Q: What does LDA give for the neutral V_{Zn} defect in a sheet of PSYZn (32-site supercell) (remark: doubtful)?
A: The work function is 6.61 eV.

Q: What does r²SCAN give for the (11-20) surface plane of hexagonal CoNi3 (space group P-6m2) (3.7 Å thick)?
A: The work function is 4.27 eV.

Q: What does HSE give for the (001) surface plane of tetragonal CN4Sc5 (space group I4/m) (4.5 Å thick)?
A: The work function is 4.18 eV.

Q: What does r²SCAN give for the (110) surface plane of tetragonal CoGa4Rh3 (space group P4/mmm) (6.3 Å thick)?
A: The work function is 4.79 eV.